First-principles data

r²SCAN on HSE06 geometries gives an Au substitutional on Al in aluminum nitride (charge +2, spin 1, about C3v symmetry, nucleus: N with 4 Al at 1.87 to 1.90 Å, 2.91 Å from the atom with the most spin, mean of 6 alike) (remark: in a test radical the isotropic part was over 25% off the all-electron value) an isotropic ¹⁴N hyperfine coupling a of 1.76 MHz and an axial ¹⁴N hyperfine coupling b (A∥ = a + 2b) of 1.21 MHz. DD-PBE0 on HSE06 geometries predicts that an Os substitutional on Ga in gallium nitride (charge +2, spin 1/2, about Cs symmetry, nucleus: N with 1 Os at 1.96 Å and 3 Ga at 2.01 to 2.03 Å, 1.96 Å from the atom with the most spin) has an isotropic ¹⁴N hyperfine coupling a of 0.14 MHz, an axial ¹⁴N hyperfine coupling b (A∥ = a + 2b) of 3.60 MHz, a quadrupole coupling eQVzz/h of ¹⁴N of 1.63 MHz and a net spin on the atom (in its Voronoi cell) of 0.057 electrons. r²SCAN on HSE06 geometries gives N on the B site in cubic boron nitride (charge -1, spin 1/2, about Cs symmetry, nucleus: N with 3 B at 1.48 to 1.51 Å, with the most spin) (remark: in a test radical the isotropic part was over 25% off the all-electron value) an isotropic ¹⁴N hyperfine coupling a of 73.5 MHz and an axial ¹⁴N hyperfine coupling b (A∥ = a + 2b) of 23.4 MHz.